{"compound": "bixbyite In₂O₃", "system": "Sc incorporated on the In sublattice, C2-symmetric In site, charge +2, no free-carrier scattering", "method": "PBEsol (partly with r2SCAN force constants) + T-matrix and Boltzmann transport", "remark": "the same calculation in r2SCAN missed its lab check on dopants that give free carriers; the defect's scattering is probably a little low", "defect concentration for a 10% reduction in lattice thermal conductivity at 300 K [per cm³]": 7.7e+19}
{"compound": "wurtzite AlN", "system": "Fe in an interstitial position, charge +3, 1 unpaired electron, no free-carrier scattering, averaged over directions", "method": "r2SCAN + T-matrix and Boltzmann transport", "remark": "this method missed its lab check on dopants that give free carriers; the defect's scattering is probably a little low; leaves out scattering by the defect's spin or reorientation", "lattice thermal conductivity at 300 K for a defect concentration of 1 × 10¹⁷ cm⁻³ [W m-1 K-1]": 344, "κph (T = 300 K, n_def = 1 × 10¹⁸ cm⁻³) [W m-1 K-1]": 338, "lattice thermal conductivity at 300 K for a defect concentration of 1 × 10¹⁹ cm⁻³ [W m-1 K-1]": 290, "kph (300 K, defect conc. 1e20 cm⁻³) [W m-1 K-1]": 153, "phonon thermal conductivity at 300 K and a defect density of 1 × 10²¹ cm⁻³ [W m-1 K-1]": 51.7}